- SiH3Cl adsorbed on α-cristobalite SiO2(101) with 4.9 single silanols per nm², coverage 0.61 per nm², intact: rev-vdW-DF2//r2SCAN+rVV10 (remark: the same calculation in r2SCAN+rVV10 missed its lab check) adsorption energy (negative if bound) -0.34 eV